First-principles data

Task: estimate the r²SCAN result for a (101̄0)-oriented surface of ScOs₂ (space group P6₃/mmc) (8.9 Å thick film).
Answer: γ_surf 2.6 J/m2

Q: What does PBEsol give for the (100) surface of In2PAs (space group Pmn21) (8.6 Å film)?
A: The calculated direct gap Eg,dir is 0.979 eV.